Computed values

Compound	Symmetry	Method	Remark	Energy advantage of parallel spin alignment over the best alternative arrangement [meV per magnetic atom]
NaCuNiF₆	P4₂/m	r2SCAN+U	-	-153
MnFe2TcO6	R3	r2SCAN+U	-	-255
RhV₂O₅F	Pmn2₁	r2SCAN	the magnetic order is undecided	3
Co₂(PO₄)(OH)	Cc	r2SCAN	-	-21
Sr₂LaOsO₆	P2₁/c	r2SCAN	-	-32
NiFeBr4	P21	r2SCAN+U+rVV10	-	-2
Pr₂Tc₃O₉	P3̄c1	r2SCAN	4f moments left out	-309
Fe₂SiO₆	P312	r2SCAN+U	-	-33.3
Fe2GeO4	Fd-3m	r2SCAN+rVV10	-	20.7
FeScAs2O8	P2/m	r2SCAN+U	-	-9
Mg2MnO3	P2/c	r2SCAN+U	-	-50
MgV₃O₆	R3	r2SCAN+rVV10	-	26
CeIr₂ZnSi	P4/nmm	PBE	-	1
LiMnFeO3	C2221	r2SCAN	-	-383.6
LaAcTi₂O₆	R32	r2SCAN	-	4
Fe2CoSi	P4/nmm	r2SCAN	-	112